{"compound": "silicon", "system": "substitutional F", "method": "DD-RSH-CAM", "transition level above valence band (+1/0) [eV]": 0.48, "transition level below conduction band (+1/0) [eV]": 0.60, "transition level above valence band (0/-1) [eV]": 0.81, "transition level below conduction band (0/-1) [eV]": 0.27}
{"compound": "gas-phase dissociation MoCl3(NEtMe) → MoCl2(NEtMe) + Cl", "method": "r²SCAN-D4//ωB97X-D3(BJ)", "remark": "not checked against measurements", "bond dissociation energy at 0 K [eV]": 3.62}